Calculated properties

Y2Sc2InN5 in Cm, neutral In-on-Sc antisite (site 2 of 2), 30-atom cell, from the pure elements
functional: DFT (PBE)
remark: doubtful: it includes the strain energy of another functional's geometry
E_f: 4.40 eV

HfNbCN in R3m, neutral Nb-on-Hf antisite, 28-atom cell, from the pure elements
functional: DFT-LDA
E_f: 1.22 eV

W2Mo2S5Se3 in P3m1, neutral W-on-Mo antisite (site 1 of 2), 36-atom cell, from the pure elements
functional: PBE+D3(BJ)
E_f: 0.16 eV

CoRu2Sn in Fm-3m, cubic, neutral Co-on-Sn antisite (Co(Sn)), 32-atom simulation cell, with respect to the elemental phases
functional: PET-OMat-S (machine-learned potential)
E_f: 1.42 eV

C8Si7Sn in Cm, monoclinic, neutral vacancy on the C sublattice (V(C)) (site 1 of 8), 32-atom simulation cell, with respect to the elemental phases
functional: r2SCAN meta-GGA
remark: doubtful: the cell, or its vacuum, may be too small for this result
E_f: 3.21 eV

S3Sb4Te3 in P1, triclinic, neutral vacancy on the Te sublattice (V(Te)) (site 3 of 3), 40-atom simulation cell, with respect to the elemental phases
functional: PBE+D3(BJ)
E_f: 1.31 eV

GeSi4Sn in P21, monoclinic, neutral Ge-on-Si antisite (Ge(Si)) (next to 2 Ge and 2 Sn), 24-atom simulation cell, with respect to the elemental phases
functional: r2SCAN meta-GGA
E_f: -0.08 eV

GeSiW in C2/m, monoclinic, neutral Si-on-Ge antisite (Si(Ge)), 36-atom simulation cell, with respect to the elemental phases
functional: r2SCAN meta-GGA
E_f: -0.61 eV

GaN6Sc2Y3 in P3m1, trigonal, neutral vacancy on the Y sublattice (V(Y)) (site 3 of 3), 36-atom simulation cell, with respect to the elemental phases
functional: DFT (PBEsol)
E_f: 8.76 eV

GeMoSi in I4mm, tetragonal, neutral Ge-on-Mo antisite (Ge(Mo)), 27-atom simulation cell, with respect to the elemental phases
functional: DFT-LDA
E_f: 4.77 eV

melonite (NiTe2), neutral vacancy on the Te sublattice (V(Te)), 27-atom supercell, Te-rich conditions
functional: PBE+D3(BJ)
E_f: 1.69 eV

Al4GaInP6 in C222, orthorhombic, neutral vacancy on the P sublattice (V(P)) (next to 4 Al), 24-atom simulation cell, with respect to the elemental phases
functional: DFT-LDA
remark: doubtful: it includes the strain energy of another functional's geometry
E_f: 4.17 eV

1T-S2Ti in P-3m1, trigonal, neutral interstitial S (S(i)), +1.5% biaxial (0001) strain, 27-atom supercell, Ti-rich conditions
functional: PBE+D3(BJ)
E_f: 3.92 eV

Pb5S3Se2 in C2/m, monoclinic, neutral vacancy on the Se sublattice (V(Se)), 30-atom simulation cell, with respect to the elemental phases
functional: PET-OMat-S (machine-learned potential)
E_f: 2.21 eV

Pt2Se3Te in P-3m1, trigonal, neutral vacancy on the Se sublattice (V(Se)) (site 2 of 3), 36-atom simulation cell, with respect to the elemental phases
functional: r2SCAN+rVV10
remark: doubtful: it includes the strain energy of another functional's geometry
E_f: 1.93 eV

CdMgS3Zn in P3m1, trigonal, neutral H interstitial (H(i)), 24-atom simulation cell, with respect to the elemental phases
functional: DFT (PBEsol)
E_f: 1.92 eV

Al2AsSb in R3m, neutral Sb vacancy, 28-atom cell, from the pure elements
functional: DFT (PBE)
E_f: 2.91 eV

AsLiSe2 in C2/m, monoclinic, neutral vacancy on the Se sublattice (V(Se)) (6-fold site), 32-atom simulation cell, with respect to the elemental phases
functional: r2SCAN meta-GGA
E_f: 0.89 eV

FeLa2RuSi2 in P-4m2, tetragonal, neutral Fe-on-La antisite (Fe(La)), 24-atom simulation cell, with respect to the elemental phases
functional: DFT (PBE)
E_f: 2.50 eV

As2TiW in Imm2, orthorhombic, neutral vacancy on the W sublattice (V(W)), 36-atom supercell at +1% (010) epitaxial strain ({100} in tetragonal indexing), pure-element chemical potentials
functional: r2SCAN+rVV10
remark: doubtful: it includes the strain energy of another functional's geometry
E_f: 1.31 eV

CMoSiW in P3m1, trigonal, neutral vacancy on the C sublattice (V(C)), 36-atom simulation cell, with respect to the elemental phases
functional: MACE-MPA-0 (machine-learned potential)
remark: doubtful: it relaxed to a cell whose proportions differ from the given one's by over 8%
E_f: 1.18 eV

AlAs2Ga10InP10 in P1, triclinic, neutral interstitial As (As(i)), 24-atom simulation cell, with respect to the elemental phases
functional: DFT (PBE)
remark: doubtful: it includes the strain energy of another functional's geometry
E_f: 2.93 eV

MgIrAl2 in Fm-3m, neutral Mg-on-Al antisite, 32-atom cell, from the pure elements
functional: DFT (PBE)
E_f: 0.38 eV

Mg5S4Te in R-3m, rhombohedral, neutral vacancy on the Mg sublattice (V(Mg)) (site 3 of 3), 30-atom simulation cell, with respect to the elemental phases
functional: DFT (PBE)
remark: doubtful: it includes the strain energy of another functional's geometry
E_f: 3.04 eV